## anhydrite (CaSO4) [Cmcm], Mg incorporated on the Ca sublattice (Mg_Ca), in the growth environment that most promotes this defect
r2SCAN with HSE06 band edges results
defect formation energy at the valence band maximum (q = +1): -0.26 eV